Calculations on amorphous Ti63Si24La13 oxide with r²SCAN (remark: a learned potential made the glass) yield a static relative permittivity εr of 19.6.

Calculations on amorphous Si45Hf30Al25 oxynitride with 28% N with r²SCAN (remark: a learned potential made the glass) yield a static relative permittivity εr of 10.1.